[DFT-r2SCAN] TiV₂Ru₂(118) (space group I4/mmm): specific surface energy = 2.98 J m⁻²
[DD-r²SCANH with spin-orbit coupling] Zn₂Be₂Se₃S (space group Pmn2₁): calculated VBM–CBM gap = 4.11 eV
[DFT-r2SCAN] Li3SrMnN3 (space group R-3): B0 = 87 GPa
[optB86b-vdW] ordered SnSe₀.₅S₀.₅ (space group Pmc2₁): average volume per atom = 25.8 Å³/atom